Relaxed structures from a DFT study of Al3Sc (Pm-3m); L12 structure, in shear on (111) along [-1-12]

They can include metastable forms, forms that only their symmetry keeps from distorting, and reference structures, such as a clean host or a free molecule. Many lattices were held, and may come from another functional.

The crystal (Al3Sc), relaxed in r2SCAN with its shear strain held at 1.4% and its other strains free:
{"group": "C2/m", "cell": {"a": 5.737, "b": 5.773, "c": 4.11, "beta": 90.28}, "sites": [["Al", "2b", 0, 0.5, 0], ["Al", "4f", 0.25, 0.25, 0.5], ["Sc", "2a", 0, 0, 0]]}

The crystal (Al3Sc), relaxed in r2SCAN with its shear strain held at 3.5% and its other strains free:
{"group": "C2/m", "cell": {"a": 5.685, "b": 5.773, "c": 4.152, "beta": 90.76}, "sites": [["Al", "2b", 0, 0.5, 0], ["Al", "4f", 0.25, 0.25, 0.5], ["Sc", "2a", 0, 0, 0]]}

The crystal (Al3Sc), relaxed in r2SCAN with its shear strain held at 7% and its other strains free:
{"group": "C2/m", "cell": {"a": 5.608, "b": 5.773, "c": 4.223, "beta": 91.77}, "sites": [["Al", "2b", 0, 0.5, 0], ["Al", "4f", 0.25, 0.25, 0.5], ["Sc", "2a", 0, 0, 0]]}

The crystal (Al3Sc), relaxed in r2SCAN with its shear strain held at 10.5% and its other strains free:
{"group": "C2/m", "cell": {"a": 5.55, "b": 5.767, "c": 4.297, "beta": 93.1}, "sites": [["Al", "2b", 0, 0.5, 0], ["Al", "4f", 0.25, 0.25, 0.5], ["Sc", "2a", 0, 0, 0]]}

The crystal (Al3Sc), relaxed in r2SCAN with its shear strain held at 14% and its other strains free:
{"group": "C2/m", "cell": {"a": 5.52, "b": 5.749, "c": 4.377, "beta": 94.76}, "sites": [["Al", "2b", 0, 0.5, 0], ["Al", "4f", 0.25, 0.25, 0.5], ["Sc", "2a", 0, 0, 0]]}

The crystal (Al3Sc), relaxed in r2SCAN with its shear strain held at 17.5% and its other strains free:
{"group": "C2/m", "cell": {"a": 5.497, "b": 5.733, "c": 4.461, "beta": 96.39}, "sites": [["Al", "2b", 0, 0.5, 0], ["Al", "4f", 0.25, 0.25, 0.5], ["Sc", "2a", 0, 0, 0]]}

The crystal (Al3Sc), relaxed in r2SCAN with its shear strain held at 21% and its other strains free:
{"group": "C2/m", "cell": {"a": 5.477, "b": 5.72, "c": 4.546, "beta": 97.95}, "sites": [["Al", "2b", 0, 0.5, 0], ["Al", "4f", 0.25, 0.25, 0.5], ["Sc", "2a", 0, 0, 0]]}

The crystal (Al3Sc), relaxed in r2SCAN with its shear strain held at 24.5% and its other strains free:
{"group": "C2/m", "cell": {"a": 5.463, "b": 5.709, "c": 4.631, "beta": 99.5}, "sites": [["Al", "2b", 0, 0.5, 0], ["Al", "4f", 0.25, 0.25, 0.5], ["Sc", "2a", 0, 0, 0]]}

The crystal (Al3Sc), relaxed in r2SCAN with its shear strain held at 28% and its other strains free:
{"group": "C2/m", "cell": {"a": 5.455, "b": 5.701, "c": 4.718, "beta": 101.07}, "sites": [["Al", "2b", 0, 0.5, 0], ["Al", "4f", 0.25, 0.25, 0.5], ["Sc", "2a", 0, 0, 0]]}

The crystal (Al3Sc), relaxed in r2SCAN with its shear strain held at 35% and its other strains free:
{"group": "C2/m", "cell": {"a": 5.467, "b": 5.687, "c": 4.891, "beta": 104.43}, "sites": [["Al", "2b", 0, 0.5, 0], ["Al", "4f", 0.25, 0.25, 0.5], ["Sc", "2a", 0, 0, 0]]}

The crystal (Al3Sc), relaxed in r2SCAN with its shear strain held at 31.5% and its other strains free:
{"group": "C2/m", "cell": {"a": 5.454, "b": 5.695, "c": 4.804, "beta": 102.69}, "sites": [["Al", "2b", 0, 0.5, 0], ["Al", "4f", 0.25, 0.25, 0.5], ["Sc", "2a", 0, 0, 0]]}

The crystal (Al3Sc), relaxed in PBEsol with its shear strain held at 1.4% and its other strains free:
{"group": "C2/m", "cell": {"a": 5.723, "b": 5.759, "c": 4.1, "beta": 90.28}, "sites": [["Al", "2b", 0, 0.5, 0], ["Al", "4f", 0.25, 0.25, 0.5], ["Sc", "2a", 0, 0, 0]]}

The crystal (Al3Sc), relaxed in PBEsol with its shear strain held at 3.5% and its other strains free:
{"group": "C2/m", "cell": {"a": 5.671, "b": 5.76, "c": 4.142, "beta": 90.78}, "sites": [["Al", "2b", 0, 0.5, 0], ["Al", "4f", 0.25, 0.25, 0.5], ["Sc", "2a", 0, 0, 0]]}

The crystal (Al3Sc), relaxed in PBEsol with its shear strain held at 7% and its other strains free:
{"group": "C2/m", "cell": {"a": 5.595, "b": 5.759, "c": 4.213, "beta": 91.78}, "sites": [["Al", "2b", 0, 0.5, 0], ["Al", "4f", 0.25, 0.25, 0.5], ["Sc", "2a", 0, 0, 0]]}

The crystal (Al3Sc), relaxed in PBEsol with its shear strain held at 10.5% and its other strains free:
{"group": "C2/m", "cell": {"a": 5.538, "b": 5.753, "c": 4.287, "beta": 93.11}, "sites": [["Al", "2b", 0, 0.5, 0], ["Al", "4f", 0.25, 0.25, 0.5], ["Sc", "2a", 0, 0, 0]]}

The crystal (Al3Sc), relaxed in PBEsol with its shear strain held at 14% and its other strains free:
{"group": "C2/m", "cell": {"a": 5.509, "b": 5.736, "c": 4.368, "beta": 94.78}, "sites": [["Al", "2b", 0, 0.5, 0], ["Al", "4f", 0.25, 0.25, 0.5], ["Sc", "2a", 0, 0, 0]]}

The crystal (Al3Sc), relaxed in PBEsol with its shear strain held at 17.5% and its other strains free:
{"group": "C2/m", "cell": {"a": 5.488, "b": 5.717, "c": 4.452, "beta": 96.41}, "sites": [["Al", "2b", 0, 0.5, 0], ["Al", "4f", 0.25, 0.25, 0.5], ["Sc", "2a", 0, 0, 0]]}

The crystal (Al3Sc), relaxed in PBEsol with its shear strain held at 21% and its other strains free:
{"group": "C2/m", "cell": {"a": 5.469, "b": 5.704, "c": 4.538, "beta": 97.95}, "sites": [["Al", "2b", 0, 0.5, 0], ["Al", "4f", 0.25, 0.25, 0.5], ["Sc", "2a", 0, 0, 0]]}

The crystal (Al3Sc), relaxed in PBEsol with its shear strain held at 24.5% and its other strains free:
{"group": "C2/m", "cell": {"a": 5.455, "b": 5.693, "c": 4.623, "beta": 99.5}, "sites": [["Al", "2b", 0, 0.5, 0], ["Al", "4f", 0.25, 0.25, 0.5], ["Sc", "2a", 0, 0, 0]]}

The crystal (Al3Sc), relaxed in PBEsol with its shear strain held at 28% and its other strains free:
{"group": "C2/m", "cell": {"a": 5.445, "b": 5.685, "c": 4.71, "beta": 101.03}, "sites": [["Al", "2b", 0, 0.5, 0], ["Al", "4f", 0.25, 0.25, 0.5], ["Sc", "2a", 0, 0, 0]]}

The crystal (Al3Sc), relaxed in PBEsol with its shear strain held at 35% and its other strains free:
{"group": "C2/m", "cell": {"a": 5.456, "b": 5.669, "c": 4.882, "beta": 104.38}, "sites": [["Al", "2b", 0, 0.5, 0], ["Al", "4f", 0.25, 0.25, 0.5], ["Sc", "2a", 0, 0, 0]]}

The crystal (Al3Sc), relaxed in PBEsol with its shear strain held at 31.5% and its other strains free:
{"group": "C2/m", "cell": {"a": 5.444, "b": 5.678, "c": 4.795, "beta": 102.67}, "sites": [["Al", "2b", 0, 0.5, 0], ["Al", "4f", 0.25, 0.25, 0.5], ["Sc", "2a", 0, 0, 0]]}

The crystal (Al3Sc), relaxed in RPBE with its shear strain held at 1.4% and its other strains free:
{"group": "C2/m", "cell": {"a": 5.811, "b": 5.849, "c": 4.163, "beta": 90.29}, "sites": [["Al", "2b", 0, 0.5, 0], ["Al", "4f", 0.25, 0.25, 0.5], ["Sc", "2a", 0, 0, 0]]}

The crystal (Al3Sc), relaxed in RPBE with its shear strain held at 3.5% and its other strains free:
{"group": "C2/m", "cell": {"a": 5.758, "b": 5.85, "c": 4.205, "beta": 90.78}, "sites": [["Al", "2b", 0, 0.5, 0], ["Al", "4f", 0.25, 0.25, 0.5], ["Sc", "2a", 0, 0, 0]]}

The crystal (Al3Sc), relaxed in RPBE with its shear strain held at 7% and its other strains free:
{"group": "C2/m", "cell": {"a": 5.681, "b": 5.852, "c": 4.276, "beta": 91.82}, "sites": [["Al", "2b", 0, 0.5, 0], ["Al", "4f", 0.25, 0.25, 0.5], ["Sc", "2a", 0, 0, 0]]}

The crystal (Al3Sc), relaxed in RPBE with its shear strain held at 10.5% and its other strains free:
{"group": "C2/m", "cell": {"a": 5.627, "b": 5.845, "c": 4.353, "beta": 93.2}, "sites": [["Al", "2b", 0, 0.5, 0], ["Al", "4f", 0.25, 0.25, 0.5], ["Sc", "2a", 0, 0, 0]]}

The crystal (Al3Sc), relaxed in RPBE with its shear strain held at 14% and its other strains free:
{"group": "C2/m", "cell": {"a": 5.601, "b": 5.825, "c": 4.436, "beta": 94.91}, "sites": [["Al", "2b", 0, 0.5, 0], ["Al", "4f", 0.25, 0.25, 0.5], ["Sc", "2a", 0, 0, 0]]}

The crystal (Al3Sc), relaxed in RPBE with its shear strain held at 17.5% and its other strains free:
{"group": "C2/m", "cell": {"a": 5.579, "b": 5.808, "c": 4.522, "beta": 96.51}, "sites": [["Al", "2b", 0, 0.5, 0], ["Al", "4f", 0.25, 0.25, 0.5], ["Sc", "2a", 0, 0, 0]]}

The crystal (Al3Sc), relaxed in RPBE with its shear strain held at 21% and its other strains free:
{"group": "C2/m", "cell": {"a": 5.56, "b": 5.793, "c": 4.609, "beta": 98.05}, "sites": [["Al", "2b", 0, 0.5, 0], ["Al", "4f", 0.25, 0.25, 0.5], ["Sc", "2a", 0, 0, 0]]}

The crystal (Al3Sc), relaxed in RPBE with its shear strain held at 24.5% and its other strains free:
{"group": "C2/m", "cell": {"a": 5.547, "b": 5.783, "c": 4.696, "beta": 99.6}, "sites": [["Al", "2b", 0, 0.5, 0], ["Al", "4f", 0.25, 0.25, 0.5], ["Sc", "2a", 0, 0, 0]]}

The crystal (Al3Sc), relaxed in RPBE with its shear strain held at 28% and its other strains free:
{"group": "C2/m", "cell": {"a": 5.539, "b": 5.774, "c": 4.786, "beta": 101.12}, "sites": [["Al", "2b", 0, 0.5, 0], ["Al", "4f", 0.25, 0.25, 0.5], ["Sc", "2a", 0, 0, 0]]}

The crystal (Al3Sc), relaxed in RPBE with its shear strain held at 35% and its other strains free:
{"group": "C2/m", "cell": {"a": 5.558, "b": 5.756, "c": 4.963, "beta": 104.53}, "sites": [["Al", "2b", 0, 0.5, 0], ["Al", "4f", 0.25, 0.25, 0.5], ["Sc", "2a", 0, 0, 0]]}

The crystal (Al3Sc), relaxed in RPBE with its shear strain held at 33.25% and its other strains free:
{"group": "C2/m", "cell": {"a": 5.547, "b": 5.763, "c": 4.918, "beta": 103.64}, "sites": [["Al", "2b", 0, 0.5, 0], ["Al", "4f", 0.25, 0.25, 0.5], ["Sc", "2a", 0, 0, 0]]}

The crystal (Al3Sc), relaxed in RPBE with its shear strain held at 31.5% and its other strains free:
{"group": "C2/m", "cell": {"a": 5.54, "b": 5.767, "c": 4.873, "beta": 102.78}, "sites": [["Al", "2b", 0, 0.5, 0], ["Al", "4f", 0.25, 0.25, 0.5], ["Sc", "2a", 0, 0, 0]]}
